Calculated properties

compound; symmetry; method; electron density of states mass [m_e]; effective density of conduction states at 300 K [per cm³]; distance to the next conduction band of its spin [eV]; hole mass [m_e]; hole density of states mass [m_e]; effective density of valence states at 300 K [per cm³]
actinium cobalt protactinium oxide (AcCoPaO5); No. 15; r²SCAN+U; 12; 1.1e+21; 0.00; 9.7; 7.9; 5.5e+20